formula & symmetry & system & theory & remark & result \\
\hline
ZrNb2N3 & R32 & neutral Nb vacancy (site 2 of 2), 48-atom cell, from the pure elements & AM05 & doubtful: it includes the strain energy of another functional's geometry & E$_{form}$ 1.61 eV \\
tetragonal NiPd$_{5}$ & P4/mmm & (110) face, 7.7 Å film & hybrid DFT (HSE06) & - & near-Fermi-level density of states (DOS, window half-width ≈ 0.2 eV) 0.361 states/eV per atom; spin polarization P close to the Fermi level -26.60 %; largest single-site spin moment (m$_{max}$) 1.521 Bohr magnetons \\
Ba2AuCu & Fm-3m & (110) surface, 5.5 Å film & DFT (r2SCAN) & - & E$_{vac}$ − E$_{F}$ 2.11 eV \\
VSiC2 & P3m1 & neutral V interstitial, 48-atom cell, from the pure elements & r²SCAN-L & doubtful: it includes the strain energy of another functional's geometry & E$_{form}$ 1.12 eV \\